Tl2Ti4O9 (C2/m) by r2SCAN meta-GGA -> electron effective mass for density of states calculations 5.32 m₀, lightest principal electron mass 0.98 m₀, energy of the next band above the CBM at the same k-point, relative to the CBM 0.12 eV, hole density-of-states effective mass 5.67 m₀, hole effective mass in the lightest direction 1.56 m₀, mh* along the heaviest direction 35.86 m₀